First-principles data

Crystal	System	Method	Remark	Energy required to remove the Cl atom to a free atom, with the Fermi level at the VBM of amorphous InGaZnO4 [eV]	E_b(Cl) at E_F = midgap of a-InGaZnO4 (vs. free Cl atom, E_b > 0 means bound) [eV]
an O vacancy with added Cl near the interface of amorphous SiO2 on amorphous InGaZnO4	1.3 Å into the amorphous InGaZnO4 from interface 1	HISS	one site in one model; a lower structure may be missing; not checked against measurements	0.09	1.87